formula, system, method, remark, result
added Ag atom in a-Al3O3N, "charge state +1, E_F at midgap, averaged over the lowest-energy site of each cell", DFT (r2SCAN), not checked against measurements; a learned potential made the glass, solution energy (against bulk Ag) 1.74 eV; solution energy (against a free Ag atom) -1.13 eV
reaction W(C6H6)2* → W(cyclo[CCHCHCHCHCH])(C6H6)* + H* on W(110), -, harmonic transition-state theory on r²SCAN+rVV10//rev-vdW-DF2, "the same calculation in rev-vdW-DF2 missed its lab check on barriers; an adsorbate's ring lies on the surface, and has nearly left its metal", "log10 of the backward rate constant in s⁻¹ (300 °C, per site at unit coverages) -36.1"